AlGaTe5 (space group Cmc21)
functional: r²SCANh
remark: doubtful: it includes the strain energy of another functional's geometry
energy relative to the composition-weighted average of Ga2Te5 and Al2Te5 in their Cmc21 forms: 0.606 meV per atom

Hf3Zr4TiN8 (space group No. 166), boron incorporated on the nitrogen sublattice (B_N) (next to 3 Hf and 3 Zr), 1/16 substitution
functional: r²SCAN+SOC
mean density of states in a window of roughly ±0.4 eV centred on E_F: 0.327 states/eV per atom